Relaxed structures from a DFT study of these cases:
- pentakis(dimethylamido)tantalum adsorbed on a full inhibitor layer of aniline (bound by aniline → C6H6N* + ½ H2; 5.4 per nm²) on bare Cu(111)
- the reaction Ta(NMe2)5 → Ta(NMe2)4* + NMe2* (Ta(NMe2)5 = pentakis(dimethylamido)tantalum) at a full inhibitor layer of aniline (bound by aniline → C6H6N* + ½ H2; 5.4 per nm²) on bare Cu(111)
- the reaction [C6H5N]H* + Ta(NMe2)5 → [C6H5N]Ta(NMe2)4* + HNMe2 (Ta(NMe2)5 = pentakis(dimethylamido)tantalum) at a full inhibitor layer of aniline (bound by aniline → C6H6N* + ½ H2; 5.4 per nm²) on bare Cu(111)
- pentakis(dimethylamido)tantalum adsorbed on a full inhibitor layer of aniline (bound by aniline → C6H6N* + ½ H2; 5.4 per nm²), less one molecule per cell, on bare Cu(111)
- the reaction [C6H6N]* + Ta(NMe2)5 → NMe2* + [C6H6N]Ta(NMe2)4 (Ta(NMe2)5 = pentakis(dimethylamido)tantalum) at a full inhibitor layer of aniline (bound by aniline → C6H6N* + ½ H2; 5.4 per nm²), less one molecule per cell, on bare Cu(111)
- the reaction Ta(NMe2)5 → C10H29N5Ta* + H* (by C-H scission; Ta(NMe2)5 = pentakis(dimethylamido)tantalum) at a full inhibitor layer of aniline (bound by aniline → C6H6N* + ½ H2; 5.4 per nm²), less one molecule per cell, on bare Cu(111)

They can include metastable forms and reference structures, such as a clean host or a free molecule. Learned potentials proposed many of the starting structures, and made any amorphous part.

A slab (C58Cu108H78N13Ta), relaxed in r2SCAN+rVV10 with the first 54 atoms held:
258
Lattice="13.0813 0 0 -6.5407 11.3288 0 0 0 32.5" pbc="T T F"
Cu 2.907 0 6
Cu 7.267 0 6
Cu 11.628 0 6
Cu 0.727 1.259 6
Cu 5.087 1.259 6
Cu 9.448 1.259 6
Cu -1.454 2.518 6
Cu 2.907 2.518 6
Cu 7.267 2.518 6
Cu 0.727 3.776 6
Cu 5.087 3.776 6
Cu 9.448 3.776 6
Cu -1.454 5.035 6
Cu 2.907 5.035 6
Cu 7.267 5.035 6
Cu -3.634 6.294 6
Cu 0.727 6.294 6
Cu 5.087 6.294 6
Cu -1.454 7.553 6
Cu 2.907 7.553 6
Cu 7.267 7.553 6
Cu -3.634 8.811 6
Cu 0.727 8.811 6
Cu 5.087 8.811 6
Cu -5.814 10.07 6
Cu -1.453 10.07 6
Cu 2.907 10.07 6
Cu 1.454 0 8.056
Cu 5.814 0 8.056
Cu 10.174 0 8.056
Cu -0.727 1.259 8.056
Cu 3.634 1.259 8.056
Cu 7.994 1.259 8.056
Cu 1.454 2.518 8.056
Cu 5.814 2.518 8.056
Cu 10.174 2.518 8.056
Cu -0.727 3.776 8.056
Cu 3.634 3.776 8.056
Cu 7.994 3.776 8.056
Cu -2.907 5.035 8.056
Cu 1.454 5.035 8.056
Cu 5.814 5.035 8.056
Cu -0.727 6.294 8.056
Cu 3.634 6.294 8.056
Cu 7.994 6.294 8.056
Cu -2.907 7.553 8.056
Cu 1.454 7.553 8.056
Cu 5.814 7.553 8.056
Cu -5.087 8.811 8.056
Cu -0.727 8.811 8.056
Cu 3.634 8.811 8.056
Cu -2.907 10.07 8.056
Cu 1.454 10.07 8.056
Cu 5.814 10.07 8.056
Cu 8.683 0.005 10.063
Cu 6.528 1.213 10.089
Cu 2.173 1.283 10.142
Cu 10.9 1.258 10.1
Cu 4.348 2.503 10.087
Cu 8.716 2.522 10.085
Cu 10.895 3.745 10.092
Cu 2.184 3.78 10.111
Cu 6.491 3.751 10.095
Cu 0.017 5.045 10.079
Cu 4.328 5.007 10.134
Cu 8.746 4.997 10.132
Cu -2.224 6.277 10.095
Cu 2.193 6.318 10.122
Cu 6.563 6.275 10.09
Cu 0.026 7.545 10.132
Cu 4.371 7.541 10.077
Cu -2.192 8.791 10.069
Cu 2.173 8.801 10.077
Cu -0.039 10.045 10.128
Cu 4.388 10.041 10.063
Cu -4.351 10.057 10.115
Cu -6.516 11.32 10.098
Cu -2.228 11.308 10.125
Cu -0.022 2.475 10.161
Cu 8.722 7.544 10.157
Cu 6.542 8.747 10.167
Cu -1.433 5.036 12.024
Cu -1.441 7.498 12.038
Cu 2.922 10.161 11.974
Cu 11.636 0.009 12.064
Cu 5.087 1.217 12.064
Cu 9.42 1.227 12.085
Cu 7.258 2.448 12.064
Cu 0.716 3.761 12.074
Cu 7.258 4.926 12.057
Cu 5.126 6.249 12.054
Cu 3.026 7.662 12.125
Cu -1.553 10.031 12.143
Cu 7.265 10.014 12.076
Cu 2.826 0.081 12.202
Cu -1.451 2.532 12.246
Cu 2.961 2.61 12.173
Cu 5.118 3.741 12.242
Cu 9.433 3.663 12.234
Cu 2.851 5.161 12.182
Cu 9.438 6.21 12.246
Cu 0.707 6.3 12.24
Cu -3.615 8.788 12.171
Cu 0.79 8.801 12.177
Cu 5.155 8.82 12.225
Cu 0.681 11.313 12.225
Cu 0.694 1.242 12.285
Cu 7.28 7.433 12.303
N 3.966 3.316 13.828
N 1.902 5.99 13.822
N 3.886 8.599 13.761
N -2.614 9.369 13.826
N 0.547 10.066 13.75
N 1.828 0.762 13.886
N 10.768 3.299 13.869
N 8.382 6.741 13.9
H 7.312 4.221 13.955
H -1.518 6.864 13.973
H 2.342 6.881 14.046
H 3.399 9.475 13.964
H -0.368 9.663 13.956
H 3.509 4.189 14.092
H -2.348 4.303 14.056
H 7.139 9.675 14.083
H 5.184 0.898 14.21
H 2.285 1.622 14.185
H -3.049 10.227 14.162
H 0.747 3.58 14.256
H 5.089 6.23 14.331
H -4.292 7.604 14.255
H 11.631 0.785 14.39
H 8.35 0.972 14.538
C 7.611 4.631 14.927
C -1.68 7.365 14.934
C 4.338 2.711 15.04
C 8.155 5.918 15.016
C 4.3 8.126 15.016
C -2.242 8.647 14.976
C -5.617 10.116 15.032
C 1.096 10.331 15.024
C 1.532 0.046 15.054
C 4.953 1.459 15.121
C 10.909 2.684 15.122
C 1.568 5.416 15.054
C 0.985 4.151 15.158
C 4.894 6.874 15.193
C 8.233 0.227 15.324
C 11.398 1.38 15.275
H 0.435 8.456 15.828
H 7.006 2.842 15.925
C 7.423 3.834 16.044
H -0.911 5.693 16.019
H 3.641 9.905 16.018
C -1.339 6.683 16.091
H 6.803 8.413 16.128
C 4.079 8.924 16.147
C 0.893 9.409 16.058
C 4.061 3.382 16.241
H 3.574 4.347 16.206
H 10.239 4.421 16.19
C 1.849 6.113 16.241
H 2.306 7.092 16.187
C -2.451 9.209 16.243
C 7.255 9.392 16.193
C 1.888 0.566 16.31
C 10.635 3.418 16.287
C 8.49 6.372 16.303
H -2.896 10.192 16.312
C 5.296 0.916 16.353
H 2.366 1.535 16.366
C 0.696 3.608 16.398
H -4.162 7.359 16.416
H -0.766 11.279 16.396
C 11.647 0.861 16.536
H 0.253 2.627 16.452
C 5.226 6.434 16.465
C 8.56 0.539 16.635
H 5.679 5.462 16.584
H 5.511 11.191 16.623
H 8.968 1.516 16.853
C 7.746 4.31 17.31
C -1.544 7.262 17.339
C 8.281 5.587 17.427
C -2.106 8.531 17.402
C 4.408 8.476 17.414
C 1.237 9.72 17.362
C -5.465 9.917 17.43
C 5.034 1.601 17.534
C 4.405 2.838 17.466
C 10.886 2.895 17.545
C 1.55 5.567 17.479
C -4.89 11.181 17.475
C 0.966 4.31 17.568
C 4.982 7.222 17.584
C 11.409 1.614 17.682
C 1.799 10.958 17.66
H 1.066 8.987 18.143
H 7.588 3.684 18.181
H -1.274 6.721 18.238
H 4.223 9.123 18.265
H 7.447 9.344 18.335
H 1.942 0.29 18.424
H 4.176 3.392 18.368
H 10.676 3.504 18.418
H 8.552 5.984 18.4
H 1.777 6.138 18.374
H -2.292 9.005 18.359
H 5.325 1.175 18.486
H 0.712 3.878 18.527
H 5.262 6.866 18.567
H 11.631 1.202 18.66
H 2.071 11.212 18.677
H 1.852 2.152 19.634
H 7.861 2.069 19.662
H 4.228 5.194 19.813
H -1.119 10.432 19.806
H 5.758 4.302 19.858
H -2.662 11.297 19.885
H 2.656 3.6 20.247
H 6.98 0.659 20.258
C 2.108 2.71 20.547
C 5.06 4.88 20.465
C -1.946 10.724 20.476
C 7.55 1.53 20.569
H 5.567 5.804 20.788
H -2.433 9.789 20.797
H 1.753 0.174 20.941
H 7.881 4.096 20.881
H 1.155 3.022 21.002
H 8.473 1.187 21.063
N 6.767 2.376 21.446
N 2.887 1.898 21.459
N 5.061 0.161 21.604
N 4.595 4.114 21.594
C 2.105 0.728 21.825
C 7.552 3.553 21.78
H 2.814 5.255 21.801
H 0.296 10.337 21.811
Ta 4.828 2.14 22.039
H 8.463 3.258 22.322
H 2.685 0.046 22.446
H 1.207 1.031 22.383
H 6.985 4.241 22.406
C 3.677 4.905 22.39
C -0.561 10.698 22.4
H 4.179 5.799 22.789
H -1.068 9.809 22.807
H 3.292 4.331 23.234
H -0.168 11.274 23.238
N 4.84 2.144 24.017
H 2.768 1.858 24.223
H 6.912 2.442 24.193
C 3.66 1.959 24.84
C 6.03 2.334 24.823
H 5.942 3.233 25.45
H 3.752 1.058 25.464
H 6.192 1.479 25.495
H 3.514 2.814 25.515

A slab (C58Cu108H78N13Ta), relaxed in r2SCAN+rVV10 with the first 54 atoms held:
258
Lattice="13.0813 0 0 -6.5407 11.3288 0 0 0 32.5" pbc="T T F"
Cu 2.907 0 6
Cu 7.267 0 6
Cu 11.628 0 6
Cu 0.727 1.259 6
Cu 5.087 1.259 6
Cu 9.448 1.259 6
Cu -1.454 2.518 6
Cu 2.907 2.518 6
Cu 7.267 2.518 6
Cu 0.727 3.776 6
Cu 5.087 3.776 6
Cu 9.448 3.776 6
Cu -1.454 5.035 6
Cu 2.907 5.035 6
Cu 7.267 5.035 6
Cu -3.634 6.294 6
Cu 0.727 6.294 6
Cu 5.087 6.294 6
Cu -1.454 7.553 6
Cu 2.907 7.553 6
Cu 7.267 7.553 6
Cu -3.634 8.811 6
Cu 0.727 8.811 6
Cu 5.087 8.811 6
Cu -5.814 10.07 6
Cu -1.453 10.07 6
Cu 2.907 10.07 6
Cu 1.454 0 8.056
Cu 5.814 0 8.056
Cu 10.174 0 8.056
Cu -0.727 1.259 8.056
Cu 3.634 1.259 8.056
Cu 7.994 1.259 8.056
Cu 1.454 2.518 8.056
Cu 5.814 2.518 8.056
Cu 10.174 2.518 8.056
Cu -0.727 3.776 8.056
Cu 3.634 3.776 8.056
Cu 7.994 3.776 8.056
Cu -2.907 5.035 8.056
Cu 1.454 5.035 8.056
Cu 5.814 5.035 8.056
Cu -0.727 6.294 8.056
Cu 3.634 6.294 8.056
Cu 7.994 6.294 8.056
Cu -2.907 7.553 8.056
Cu 1.454 7.553 8.056
Cu 5.814 7.553 8.056
Cu -5.087 8.811 8.056
Cu -0.727 8.811 8.056
Cu 3.634 8.811 8.056
Cu -2.907 10.07 8.056
Cu 1.454 10.07 8.056
Cu 5.814 10.07 8.056
Cu 8.681 0.003 10.058
Cu 6.529 1.211 10.082
Cu 2.17 1.282 10.135
Cu 10.897 1.255 10.095
Cu 4.346 2.502 10.08
Cu 8.715 2.522 10.083
Cu 6.488 3.749 10.09
Cu 10.892 3.744 10.089
Cu 2.181 3.778 10.104
Cu 0.014 5.043 10.072
Cu 4.324 5.005 10.129
Cu 8.744 4.993 10.128
Cu -2.228 6.275 10.089
Cu 2.191 6.317 10.117
Cu 6.561 6.27 10.083
Cu 0.024 7.544 10.127
Cu 4.367 7.54 10.073
Cu 8.719 7.54 10.149
Cu -2.194 8.789 10.063
Cu 2.169 8.8 10.076
Cu -0.04 10.043 10.123
Cu 4.386 10.039 10.06
Cu -4.353 10.054 10.108
Cu -6.52 11.319 10.092
Cu -2.231 11.306 10.117
Cu -0.026 2.473 10.154
Cu 6.538 8.742 10.16
Cu 5.083 1.217 12.049
Cu -1.432 5.04 12.017
Cu 5.121 6.25 12.041
Cu -1.445 7.498 12.03
Cu 2.918 10.16 11.971
Cu 11.631 0.009 12.058
Cu 9.415 1.224 12.076
Cu 7.254 2.448 12.058
Cu 0.713 3.761 12.059
Cu 7.254 4.924 12.051
Cu 3.022 7.664 12.12
Cu -1.56 10.031 12.133
Cu 7.259 10.013 12.061
Cu 2.82 0.08 12.193
Cu -1.455 2.532 12.241
Cu 2.959 2.611 12.163
Cu 5.113 3.742 12.237
Cu 9.431 3.661 12.242
Cu 2.844 5.163 12.176
Cu 9.434 6.208 12.237
Cu 0.703 6.303 12.234
Cu -3.619 8.786 12.162
Cu 0.783 8.803 12.178
Cu 5.15 8.819 12.223
Cu 0.675 11.312 12.22
Cu 0.689 1.243 12.272
Cu 7.276 7.433 12.291
N 0.528 10.072 13.75
N 3.957 3.32 13.821
N 1.891 5.993 13.817
N 3.88 8.608 13.758
N -2.624 9.369 13.82
N 1.818 0.765 13.874
N 10.759 3.317 13.86
N 8.377 6.745 13.888
H 7.31 4.222 13.961
H -2.328 4.322 14.046
H -1.522 6.865 13.994
H 2.336 6.883 14.04
H 3.392 9.484 13.957
H -0.387 9.668 13.951
H 3.498 4.193 14.08
H 7.119 9.68 14.083
H -3.06 10.229 14.15
H 5.182 0.906 14.225
H 2.278 1.623 14.17
H -4.294 7.608 14.238
H 0.724 3.588 14.263
H 5.082 6.241 14.342
H 11.624 0.805 14.396
H 8.319 0.983 14.545
C 7.598 4.645 14.93
C -1.693 7.374 14.949
C 1.516 0.055 15.045
C 4.327 2.723 15.038
C 8.142 5.932 15.009
C 4.286 8.137 15.017
C -2.256 8.656 14.977
C -5.638 10.127 15.029
C 1.073 10.338 15.025
C 4.944 1.471 15.13
C 10.888 2.702 15.117
C 1.551 5.426 15.052
C 0.962 4.165 15.162
C 4.88 6.886 15.2
C 8.204 0.236 15.329
C 11.38 1.401 15.277
H 0.416 8.459 15.825
H 6.98 2.871 15.948
H 3.621 9.919 16.011
C 7.397 3.864 16.056
H -0.93 5.714 16.057
C -1.358 6.705 16.116
H 6.774 8.435 16.137
C 4.059 8.938 16.145
C 0.872 9.413 16.057
C 4.048 3.404 16.233
H 3.563 4.369 16.189
H 10.204 4.441 16.174
C 1.832 6.13 16.235
H 2.292 7.107 16.176
C -2.468 9.233 16.237
C 7.23 9.412 16.195
C 1.873 0.582 16.297
H 2.354 1.55 16.347
C 10.602 3.44 16.277
C 8.473 6.401 16.291
H -2.914 10.216 16.291
C 5.275 0.936 16.368
C 0.671 3.629 16.405
H -4.177 7.387 16.394
H -0.787 11.298 16.42
C 11.617 0.884 16.542
H 0.226 2.649 16.465
C 5.201 6.448 16.475
C 8.535 0.544 16.64
H 5.653 5.477 16.599
H 5.485 11.216 16.635
H 8.937 1.522 16.862
C 7.713 4.355 17.318
C 8.253 5.631 17.424
C -1.569 7.297 17.357
C 4.377 8.491 17.415
C -2.129 8.567 17.404
C 1.22 9.72 17.361
C -5.486 9.943 17.429
C 5.005 1.628 17.543
C 4.385 2.869 17.464
C 10.842 2.92 17.539
C 1.532 5.591 17.476
C -4.905 11.203 17.466
C 0.945 4.336 17.571
C 4.949 7.238 17.592
C 11.366 1.639 17.683
C 1.78 10.957 17.662
H 1.052 8.983 18.14
H 7.537 3.745 18.196
H -1.302 6.766 18.263
H 4.185 9.14 18.264
H 7.422 9.375 18.337
H 1.936 0.315 18.411
H 4.156 3.433 18.36
H 10.62 3.529 18.408
H 8.519 6.039 18.394
H 1.762 6.166 18.367
H -2.317 9.054 18.355
H 5.286 1.205 18.5
H 0.691 3.909 18.533
H 5.218 6.881 18.578
H 11.576 1.23 18.665
H 2.056 11.206 18.678
H 1.921 2.15 19.543
H 7.801 2.119 19.465
H 5.628 4.489 19.897
H -0.914 10.389 19.902
H -2.504 11.168 19.934
H 4.044 5.28 19.958
H 7.005 0.72 20.184
H 2.689 3.58 20.231
C 7.548 1.631 20.418
C 2.168 2.66 20.485
H 7.858 4.2 20.603
C 4.923 4.994 20.559
C -1.764 10.659 20.552
H 1.848 0.11 20.754
H 8.503 1.358 20.893
H 5.382 5.935 20.901
H -2.199 9.71 20.905
H 1.212 2.923 20.964
N 6.767 2.502 21.276
N 2.971 1.816 21.351
C 7.548 3.702 21.535
N 5.192 0.165 21.655
C 2.2 0.623 21.662
N 4.555 4.15 21.671
H 0.528 10.515 21.867
Ta 4.882 2.158 21.985
H 2.68 5.112 21.953
H 8.469 3.445 22.078
H 6.984 4.42 22.128
H 1.303 0.89 22.24
H -3.753 11.242 22.241
C 3.589 4.839 22.51
C -0.359 10.792 22.456
H 4.016 5.774 22.905
H -0.78 9.859 22.861
H 6.515 0.081 23.292
H 3.29 4.216 23.354
N 4.927 2.154 23.958
H 6.491 3.547 24.101
H 3.358 0.776 24.175
C 5.85 2.945 24.744
C 4.056 1.348 24.786
H 4.634 0.64 25.397
H 6.494 2.304 25.363
H 5.311 3.624 25.42
H 3.47 1.976 25.472

A slab (C58Cu108H78N13Ta), relaxed in r2SCAN+rVV10 with the first 54 atoms held:
258
Lattice="13.0813 0 0 -6.5407 11.3288 0 0 0 32.5" pbc="T T F"
Cu 2.907 0 6
Cu 7.267 0 6
Cu 11.628 0 6
Cu 0.727 1.259 6
Cu 5.087 1.259 6
Cu 9.448 1.259 6
Cu -1.454 2.518 6
Cu 2.907 2.518 6
Cu 7.267 2.518 6
Cu 0.727 3.776 6
Cu 5.087 3.776 6
Cu 9.448 3.776 6
Cu -1.454 5.035 6
Cu 2.907 5.035 6
Cu 7.267 5.035 6
Cu -3.634 6.294 6
Cu 0.727 6.294 6
Cu 5.087 6.294 6
Cu -1.454 7.553 6
Cu 2.907 7.553 6
Cu 7.267 7.553 6
Cu -3.634 8.811 6
Cu 0.727 8.811 6
Cu 5.087 8.811 6
Cu -5.814 10.07 6
Cu -1.453 10.07 6
Cu 2.907 10.07 6
Cu 1.454 0 8.056
Cu 5.814 0 8.056
Cu 10.174 0 8.056
Cu -0.727 1.259 8.056
Cu 3.634 1.259 8.056
Cu 7.994 1.259 8.056
Cu 1.454 2.518 8.056
Cu 5.814 2.518 8.056
Cu 10.174 2.518 8.056
Cu -0.727 3.776 8.056
Cu 3.634 3.776 8.056
Cu 7.994 3.776 8.056
Cu -2.907 5.035 8.056
Cu 1.454 5.035 8.056
Cu 5.814 5.035 8.056
Cu -0.727 6.294 8.056
Cu 3.634 6.294 8.056
Cu 7.994 6.294 8.056
Cu -2.907 7.553 8.056
Cu 1.454 7.553 8.056
Cu 5.814 7.553 8.056
Cu -5.087 8.811 8.056
Cu -0.727 8.811 8.056
Cu 3.634 8.811 8.056
Cu -2.907 10.07 8.056
Cu 1.454 10.07 8.056
Cu 5.814 10.07 8.056
Cu 8.68 0.006 10.056
Cu 6.534 1.218 10.086
Cu 2.18 1.284 10.135
Cu 10.902 1.262 10.081
Cu -0.009 2.483 10.126
Cu 4.346 2.506 10.085
Cu 8.73 2.538 10.089
Cu -2.171 3.774 10.111
Cu 2.172 3.788 10.109
Cu 6.488 3.751 10.091
Cu -0.031 5.044 10.129
Cu 4.32 5.005 10.137
Cu 8.75 5.002 10.129
Cu 2.179 6.314 10.123
Cu 6.558 6.274 10.082
Cu 0.014 7.53 10.128
Cu 4.363 7.538 10.076
Cu -2.191 8.782 10.069
Cu 2.169 8.799 10.072
Cu -0.039 10.044 10.123
Cu 4.386 10.038 10.058
Cu -4.348 10.053 10.111
Cu -6.515 11.325 10.09
Cu -2.226 11.305 10.123
Cu -2.215 6.239 10.151
Cu -4.35 7.537 10.153
Cu 6.537 8.745 10.16
Cu 7.263 4.93 12.045
Cu 5.12 6.247 12.049
Cu -1.451 7.489 12.025
Cu 2.91 10.161 11.964
Cu 5.092 11.328 12.044
Cu 5.091 1.225 12.055
Cu 9.419 1.228 12.064
Cu -1.431 2.509 12.139
Cu 7.27 2.456 12.063
Cu 0.723 3.746 12.056
Cu 3.03 7.664 12.125
Cu -1.562 10.04 12.145
Cu 7.263 10.016 12.063
Cu 2.833 0.078 12.191
Cu 2.977 2.621 12.168
Cu 9.463 3.691 12.24
Cu 2.834 5.169 12.183
Cu 9.392 6.24 12.233
Cu 0.679 6.286 12.211
Cu -3.612 8.794 12.173
Cu 0.778 8.791 12.158
Cu 5.148 8.823 12.232
Cu 0.672 11.309 12.222
Cu 0.708 1.241 12.264
Cu 5.129 3.747 12.254
Cu 7.257 7.451 12.271
N 10.918 3.451 13.688
H -1.905 4.431 13.787
N 1.833 6.002 13.829
N 3.864 8.621 13.778
N 0.536 10.064 13.763
N 1.846 0.772 13.884
N 3.976 3.334 13.851
N 8.352 6.782 13.944
N -2.684 9.359 13.902
H 7.455 4.215 14.015
H -1.608 6.868 14
H 2.25 6.91 14.034
H 3.388 9.509 13.955
H -0.347 9.589 13.952
H 3.52 4.209 14.106
H 7.06 9.742 14.123
H 5.214 0.929 14.238
H 2.324 1.627 14.165
H -3.1 10.232 14.218
H 11.686 0.933 14.28
H 0.699 3.594 14.285
H -4.383 7.681 14.271
H 5.061 6.271 14.38
H 8.291 1.001 14.533
C 10.945 2.842 14.954
C 7.642 4.677 14.989
C -1.711 7.379 14.964
C 4.245 8.161 15.04
C -2.295 8.658 15.021
C 1.055 10.358 15.034
C 1.51 0.101 15.06
C 4.958 1.479 15.147
C 11.394 1.527 15.147
C 4.341 2.732 15.061
C 1.547 5.425 15.066
C 8.084 6.006 15.05
C -5.699 10.2 15.065
C 0.961 4.161 15.184
C 4.84 6.911 15.237
C 8.171 0.267 15.328
H 0.466 8.47 15.849
H 7.083 2.887 16.004
H 10.16 4.544 15.954
H -0.705 5.803 16.013
H 3.567 9.944 16.025
C 10.59 3.555 16.106
C 7.435 3.905 16.123
C -1.237 6.74 16.109
C 0.874 9.444 16.081
H 3.563 4.357 16.23
H 2.306 7.097 16.193
H 6.56 8.608 16.207
C 3.996 8.961 16.167
C 7.091 9.546 16.249
C 1.868 0.639 16.31
H 2.393 1.583 16.342
C 4.049 3.393 16.267
C 1.854 6.116 16.253
C -2.481 9.219 16.312
C 5.256 0.919 16.382
C 11.552 0.998 16.419
C 0.697 3.618 16.429
C 8.249 6.547 16.362
H -2.984 10.174 16.391
H -0.81 11.279 16.422
H 0.245 2.642 16.489
C 5.127 6.47 16.519
H 8.363 7.622 16.462
H 5.392 11.321 16.527
C 8.474 0.601 16.639
H 5.56 5.491 16.65
H 8.861 1.587 16.848
Cu -3.004 6.198 17.178
C 10.76 3.035 17.378
C 7.65 4.414 17.397
C -1.351 7.353 17.384
C 4.284 8.513 17.444
C 1.191 9.779 17.386
C 4.351 2.831 17.495
C 1.593 5.563 17.496
C 8.043 5.753 17.521
C -2.014 8.602 17.45
C -5.638 10.094 17.48
C -4.98 11.319 17.495
C 4.961 1.584 17.567
C 11.265 1.753 17.551
C 1.005 4.308 17.598
C 4.849 7.257 17.632
C 1.714 11.034 17.679
H 10.479 3.634 18.238
H -0.796 6.957 18.227
H 1.038 9.048 18.174
H 7.466 3.806 18.272
H 4.073 9.16 18.289
H 1.85 0.452 18.434
H 4.089 3.374 18.396
H 1.862 6.125 18.386
H -2.133 9.1 18.407
H 7.186 9.579 18.398
H 5.199 1.127 18.521
H 11.411 1.337 18.542
H 8.009 6.239 18.494
H 0.794 3.86 18.563
H 5.076 6.893 18.627
H 1.954 11.311 18.699
H -2.208 5.358 19.325
H 5.1 4.975 19.672
H 7.518 1.962 19.818
H 9.017 2.9 19.764
H -4.572 8.239 19.926
H -3.049 6.708 20.11
H 6.975 7.361 20.059
H 5.997 3.557 20.225
C -2.428 5.835 20.299
C 8.378 2.306 20.416
H -1.88 3.301 20.483
C 5.413 4.411 20.561
C 7.731 7.9 20.631
H 8.933 1.4 20.71
H -1.455 6.177 20.686
H 4.494 4.041 21.04
H 4.926 6.913 21.03
H 7.265 8.813 21.035
N 10.012 4.914 21.206
C -2.18 3.782 21.426
N 6.177 5.248 21.47
N 7.963 3.066 21.571
N 8.273 7.074 21.683
H -3.004 8.194 21.828
H 6.193 1.926 21.857
H -1.255 4.122 21.915
C 5.341 6.363 21.887
Ta 8.132 5.056 21.996
H 10.429 3.031 22.056
C 7.091 2.254 22.402
H 4.483 5.993 22.468
H 5.901 7.066 22.503
C -3.836 7.832 22.451
H 7.613 1.345 22.738
H -4.306 8.718 22.902
H 6.764 2.805 23.285
H -3.412 7.226 23.253
H 10.257 4.34 23.991
N 8.26 4.996 23.967
H 6.286 5.628 24.31
C 9.45 4.581 24.682
C 7.185 5.364 24.865
H 9.251 3.696 25.302
H 9.804 5.379 25.351
H 6.934 4.533 25.539
H 7.468 6.223 25.49
